Calculated properties

Calculations on Cu2GaN2I in #119 with SevenNet-l3i5 (machine-learned potential) yield a bulk modulus B of 114 GPa.